rev-vdW-DF2 predicts that Al(acac)Cl adsorbed on Al-terminated NiAl(100) (acac: acetylacetonate) has a shortest C–Al bond length between adsorbate and surface of 2.07 Å, a shortest O–Al bond length between adsorbate and surface of 1.83 Å, a longest Al-C bond length in the adsorbate of 2.45 Å, a maximum C-C bond length within the adsorbate of 1.52 Å, an aluminum–oxygen bond length in the adsorbate of 1.82 Å and a carbon–oxygen bond length in the adsorbate of 1.62 Å.
rev-vdW-DF2 gives CH3NC(CH2)NCH2 adsorbed on Al/Cu-terminated η2-CuAl(001) (axes b < c < a) a shortest C–Al bond length between adsorbate and surface of 2.05 Å, a shortest N–Al bond length between adsorbate and surface of 1.86 Å, a shortest C–Cu bond length between adsorbate and surface of 2.16 Å, a longest C-N bond length in the adsorbate of 1.47 Å and a carbon–carbon bond length in the adsorbate of 1.44 Å.
rev-vdW-DF2 gives CH2OH adsorbed on Al/Cu-terminated θ-CuAl2(101) a shortest C–Al bond length between adsorbate and surface of 2.04 Å, a shortest O–Al bond length between adsorbate and surface of 2.01 Å, a carbon–hydrogen bond length in the adsorbate of 1.10 Å, a carbon–oxygen bond length in the adsorbate of 1.50 Å and an oxygen–hydrogen bond length in the adsorbate of 0.99 Å.
rev-vdW-DF2 predicts that CHCHCHCC adsorbed on the Al-terminated Ni₂Al₃(10-11) surface has a shortest C–Al bond length between adsorbate and surface of 1.98 Å, a maximum C-C bond length within the adsorbate of 1.44 Å and a carbon–hydrogen bond length in the adsorbate of 1.10 Å.